Relaxed structures from a DFT study of the aqueous cleavage of the Si-O bond of Si(OH)3-OB(OH)2 (a cluster model of borosilicate glass) by HF with H3PO4; 3 further explicit waters, its parts already together

They can include metastable forms and fragments. Learned potentials proposed many of the starting structures.

The reactants' complex (1 B, 1 F, 15 H, 13 O, 1 P and 1 Si atoms, singlet), relaxed in B3LYP-D4 in a continuum of water:
32
pbc="F F F"
O 1.213 1.609 -3.305
B 0.299 0.704 -2.823
O -1.001 0.746 -3.223
O 0.736 -0.253 -1.933
Si 2.008 -0.387 -0.914
O 3.441 -0.293 -1.692
O 1.778 0.841 0.155
O 2.035 -1.841 -0.206
F 2.684 0.717 2.558
O -1.294 1.161 2.618
P -1.607 1.127 1.168
O -1.747 -0.373 0.709
O -0.596 1.86 0.233
O -2.931 1.89 0.76
O -2.545 -0.953 -1.704
O 0.769 -0.314 3.449
O 0.125 -2.222 1.657
H 0.828 2.257 -3.913
H -1.572 0.105 -2.742
H 3.606 0.472 -2.264
H 2.208 0.821 1.057
H 1.342 -2.053 0.471
H -3.503 -0.837 -1.815
H 0.35 1.488 0.232
H -2.056 -0.561 -0.238
H -3.722 1.645 1.272
H -2.376 -1.891 -1.893
H 1.767 0.217 3.01
H 0.606 -1.127 2.899
H -0.002 0.279 3.22
H -0.196 -3.11 1.879
H -0.649 -1.721 1.319

The products' complex (1 B, 1 F, 15 H, 13 O, 1 P and 1 Si atoms, singlet), relaxed in B3LYP-D4 in a continuum of water:
32
pbc="F F F"
O 0.2 2.618 -0.019
B 1.407 1.967 -0.107
O 2.301 2.363 -1.074
O 1.708 0.93 0.727
Si 1.277 -1.936 -0.946
O 0.697 -2.581 0.43
O 0.142 -0.954 -1.577
O 2.721 -1.208 -0.798
F 1.54 -3.182 -1.918
O -2.509 0.8 2.179
P -1.757 -0.342 1.442
O -2.652 -1.579 1.779
O -0.317 -0.516 1.83
O -1.889 -0.043 -0.102
O -1.82 -3.787 0.72
O -1.251 3.013 2.283
O 0.864 0.96 -3.223
H 0.094 3.329 -0.67
H 3.137 1.872 -1.052
H 0.388 -1.909 1.096
H -1.133 -0.374 -0.671
H 2.687 -0.407 -0.231
H -1.828 3.783 2.156
H -2.028 1.712 2.23
H 0.416 -0.239 -2.234
H 0.946 0.556 1.237
H -2.247 -3.975 -0.13
H 1.393 0.636 -3.969
H -0.697 2.961 1.469
H -0.896 -3.536 0.498
H 1.468 1.531 -2.709
H -2.362 -2.462 1.353

An intermediate (1 B, 1 F, 15 H, 13 O, 1 P and 1 Si atoms, singlet), relaxed in B3LYP-D4 in a continuum of water:
32
pbc="F F F"
O 0.402 4.85 1.707
B 0.255 4.435 0.411
O 0.134 5.421 -0.534
O 0.221 3.116 0.026
Si 0.312 1.623 0.724
O -1.119 0.849 1.129
O 0.017 0.955 -1.063
O 1.72 0.775 0.77
F 0.535 2.202 2.302
O -1.818 -1.628 0.559
P -0.727 -2.467 -0.208
O -1.464 -3.722 -0.758
O -0.049 -1.629 -1.253
O 0.254 -3.101 0.826
O 1.574 -1.497 2.327
O 2.591 -0.83 -1.221
O -3.09 -3.392 -2.728
H 0.487 4.088 2.308
H 0.035 5.069 -1.431
H -1.389 0.981 2.052
H -0.705 1.38 -1.555
H 2.052 0.277 -0.024
H 3.215 -1.465 -0.837
H -1.568 -0.672 0.753
H -2.103 -3.568 -1.54
H -0.071 -0.046 -1.186
H -3.77 -2.73 -2.522
H 1.698 -0.645 1.842
H 1.738 -1.314 -1.289
H 2.469 -1.819 2.518
H 0.799 -2.454 1.411
H -2.636 -3.044 -3.513

An intermediate (1 B, 1 F, 15 H, 13 O, 1 P and 1 Si atoms, singlet), relaxed in B3LYP-D4 in a continuum of water:
32
pbc="F F F"
O -1.04 3.347 -1.521
B -0.802 2.003 -1.587
O -1.308 1.287 -2.661
O -0.08 1.311 -0.654
Si 0.753 1.724 0.885
O -0.316 0.666 1.667
O 2.2 1.118 0.289
O 0.355 3.337 0.701
F 1.528 2.034 2.376
O -1.628 -1.236 0.667
P -0.837 -2.088 -0.361
O -1.833 -2.701 -1.367
O 0.202 -1.174 -1.065
O -0.123 -3.286 0.277
O 3.276 -1.097 1.493
O -2.906 -0.968 -2.843
O 1.41 -2.862 2.166
H -0.604 3.699 -0.712
H -1.746 1.863 -3.307
H -0.14 0.546 2.612
H 2.178 0.867 -0.646
H 0.652 3.923 1.411
H -2.342 -0.164 -2.738
H -1.114 -0.445 1.102
H -2.316 -2.006 -1.985
H 0.068 -0.151 -0.968
H 2.098 -2.168 1.938
H 2.915 -0.266 1.097
H -3.784 -0.714 -2.516
H 3.827 -0.809 2.236
H 0.547 -3.086 1.099
H 0.91 -2.504 2.916

An intermediate (1 B, 1 F, 15 H, 13 O, 1 P and 1 Si atoms, singlet), relaxed in B3LYP-D4 in a continuum of water:
32
pbc="F F F"
O -0.669 3.543 -1.167
B -0.472 2.209 -1.347
O -0.959 1.629 -2.469
O 0.233 1.484 -0.364
Si 0.839 1.953 1.551
O -0.604 1.232 1.968
O 2.147 0.989 1.257
O 0.832 3.51 1.007
F 1.298 2.292 3.111
O -1.643 -1.03 1.084
P -0.526 -1.944 0.447
O -1.295 -3.116 -0.22
O 0.354 -1.138 -0.467
O 0.266 -2.661 1.583
O 2.207 -1.396 2.659
O -0.426 -0.951 -3.037
O -2.52 -2.562 -2.389
H -0.215 3.845 -0.35
H -0.748 0.679 -2.649
H -0.78 1.231 2.922
H 2.324 0.712 0.346
H 1.037 4.189 1.668
H 0.013 -1.141 -2.171
H -1.304 -0.139 1.4
H -1.818 -2.908 -1.085
H 0.254 0.485 -0.497
H -1.824 -2.01 -2.824
H 2.285 -0.531 2.191
H 0.236 -1.117 -3.726
H 3.054 -1.846 2.518
H 1.054 -2.146 2.002
H -2.63 -3.343 -2.955
